crystal; symmetry; case; method; remark; CBM effective mass [m_0]
Na2YAuCl6; Fm-3m; -; GLLB-SC; -; 0.48
hexagonal InGaO3; P63/mmc; -1.5% uniaxial strain along [0001]; GGA-PBE; -; 0.17
NaLi2F3; I4/mmm; -1% uniaxial strain along [001]; GGA-PBE; -; 0.71
Ga3Al3NAs5; Pmm2; -1.6% biaxial strain in the (001) plane; GGA-PBE; doubtful; 0.07
TiSi2O6; C2; +2% biaxial strain in the (100) plane; GGA-PBEsol; doubtful; 4.44
GaAlN2; P3m1; -1% biaxial strain in the (0001) plane; GGA-PBE; -; 0.28
Zn2HfSiO6; R3; -; GGA-PBEsol; -; 0.36
LaAgTa2O7; I-4m2; -; optB88-vdW; -; 0.50